Formula	System	Functional	Remark	Number of free carriers per dopant in the host's bands
P6_3mc ZnO with a substitutional S_O concentration of 5.9×10²⁰ cm⁻³ (1.39% of O sites)	periodic array of neutral dopants, at the undoped r2SCAN lattice, no spin-orbit coupling	TASK on r²SCAN geometries	not checked against measurements	0.00
3C-SiC (F-43m) with Ti on 3.12% of the Si sites (1.5×10²¹ cm⁻³)	periodic array of neutral dopants, at the undoped r2SCAN lattice, no spin-orbit coupling	LAK on r²SCAN geometries	not checked against measurements	0.00
4H-SiC:V (P63mc, [V] = 1.3×10²¹ cm⁻³, 2.78% of C sites)	periodic array of neutral dopants, site beside 4 Si (hexagonal), at the undoped r2SCAN lattice, site symmetry m, no spin-orbit coupling	TASK on r²SCAN geometries	not checked against measurements; another form is close in energy, and other methods may prefer it; one dopant per cell can't show mixed charge states	0.00
Si3Ge (P-4m2) with Ti on 6.25% of the Ge sites (7.5×10²⁰ cm⁻³)	ordered alloy, periodic array of neutral dopants, at the undoped r2SCAN lattice, no spin-orbit coupling	TASK on r²SCAN geometries	not checked against measurements	0.00
In2O3 (Ia-3) with As on 3.12% of the In sites (9.5×10²⁰ cm⁻³)	periodic array of neutral dopants, site beside 6 O, at the undoped r2SCAN lattice, site symmetry 1, no spin-orbit coupling	TASK on r²SCAN geometries	not checked against measurements; another form is close in energy, and other methods may prefer it; one dopant per cell can't show mixed charge states	0.00
4H-SiC (space group P6₃mc) in which Mg replaces 2.78% of the C atoms (1.3×10²¹ cm⁻³)	periodic array of neutral dopants, site beside 4 Si (quasi-cubic), at the undoped r2SCAN lattice, site symmetry 1, no spin-orbit coupling	HSE06 on r²SCAN geometries	not checked against measurements; another form is close in energy, and other methods may prefer it; one dopant per cell can't show mixed charge states	0.00
4H-SiC (space group P6₃mc) in which S replaces 2.78% of the Si atoms (1.3×10²¹ cm⁻³)	periodic array of neutral dopants, site beside 4 C (hexagonal), at the undoped r2SCAN lattice, site symmetry m, no spin-orbit coupling	HSE06 on r²SCAN geometries	not checked against measurements; another form is close in energy, and other methods may prefer it; one dopant per cell can't show mixed charge states	0.00
2H-MoTe2 (P63/mmc) with S on 2.08% of the Te sites (5.4×10²⁰ cm⁻³)	bulk layered crystal, periodic array of neutral dopants, at the undoped r2SCAN+rVV10 lattice, no spin-orbit coupling	TASK on r²SCAN+rVV10 geometries	not checked against measurements	0.00